First-principles data

Cd3ZnSe4 (Amm2), neutral Zn vacancy, 32-atom cell, from the pure elements by LDA → formation energy E_f 3.19 eV
HfZr2B6 (P6/mmm) by HSE06 → near-Fermi-level density of states (DOS, window half-width ≈ 0.4 eV) 0.082 states/eV per atom
Au3Ag3In2 (P3m1), (11-20) surface, 7.4 Å film by HLE17 → work function φ 4.74 eV
ZrCo2Zn (Fm-3m), cobalt-site manganese, 1 of 16 replaced by r²SCAN (remark: doubtful) → energy of substitution -0.54 eV